Calculated properties

Crystal & System & Theory & Remark & Surface stress along the cell's 7.67 Å edge (positive if tensile) [N/m] & Surface stress perpendicular to the cell's 7.67 Å edge (positive if tensile) [N/m] & Magnitude of the shear surface stress along the cell's 7.67 Å edge [N/m] \\
\hline
freestanding (111) film of cubic-phase CeO₂ (fluorite, space group Fm-3m) with a thickness of 5 cation layers & after adsorption of 1 NH₃ per 51 Å² on each of the two surfaces & r2SCAN+rVV10 & not checked against measurements & 3.46 & 3.47 & 0.00 \\